Computed values

According to r2SCAN+rVV10, P substituting for Sc at the coincidence interface of Al3Sc(111) with two sheets of graphene (a single solute atom per 0.87 nm², 3:16 in-plane cell ratio, misoriented by 30°, graphene strained 1.8%/1.8%) (remark: not checked against measurements; an idealized interface, with no sites tried inside the graphene) has an E_seg^FS, substitutional solute from bulk Al₃Sc to the Al₃Sc fracture surface (negative = bound) of -2.19 eV. According to r2SCAN meta-GGA, S incorporated on an interfacial Sc lattice site in a commensurate Al₃Sc(111)/Ru(0001) heterostructure (0.87 nm² of interface per solute atom, supercell with 3:13 surface cells, rotation angle 16.1°, in-plane strains in Ru of 2.7% and 2.7%) (remark: not checked against measurements; an idealized interface, with no sites tried inside the Ru; the conductor would break within itself first) has an E_seg^FS, substitutional solute from bulk Al₃Sc to the Al₃Sc fracture surface (negative = bound) of -2.14 eV. According to r2SCAN meta-GGA, S substituting for Sc at the metastable form of the coincidence interface of Al3Sc(111) with N-terminated wurtzite AlN(000-1) (one solute atom per 1.16 nm², matched at 4:13 surface cells, rotated by 13.9°, AlN strained by 3.2% and 3.2%) (remark: not checked against measurements; an idealized interface, with no sites tried inside the AlN; the clean interface may be only metastable; the conductor would break within itself first; the fracture surfaces are metastable) has an E_seg^FS, substitutional solute from bulk Al₃Sc to the Al₃Sc fracture surface (negative = bound) of -4.40 eV. According to r2SCAN meta-GGA, Si incorporated on an interfacial Sc lattice site in a commensurate Al₃Sc(111)/Ti(0001) heterostructure (0.87 nm² of interface per solute atom, supercell with 1:4 surface cells, rotation angle 0°, in-plane strains in Ti of -1.6% and -1.6%) (remark: not checked against measurements; an idealized interface, with no sites tried inside the Ti; the conductor would break within itself first) has a free-surface segregation energy from a substitutional site in bulk Al3Sc (negative if bound) (solute on the Ti fracture surface) of -1.16 eV. According to r2SCAN meta-GGA, Si substituting for Sc at the coincidence interface of Al₃Sc(111) with Ta-terminated WC-type TaN(0001) (one impurity atom per 0.87 nm², near-coincidence match of 1:4 surface cells, in-plane rotation 0°, misfit accommodated by straining TaN -1.6% and -1.6%) (remark: not checked against measurements; an idealized interface, with no sites tried inside the TaN; the host has moments that may be an artifact; the conductor would break within itself first) has an E_seg^FS, substitutional solute from bulk Al₃Sc to the Al₃Sc fracture surface (negative = bound) of -0.98 eV. According to r2SCAN meta-GGA, Al substituting for Sc at the Al₃Sc(111)/N-terminated TiN(111) coincidence interface (one antisite atom per 0.87 nm², 1:4 coincidence of surface cells, 0° rotation, TiN strained by -3.4% and -3.4%) (remark: not checked against measurements; an idealized interface, with no sites tried inside the TiN; may not be fully relaxed; the conductor would break within itself first) has a free-surface segregation energy from a substitutional site in bulk Al3Sc (negative if bound) (antisite atom on the TiN fracture surface) of -2.61 eV.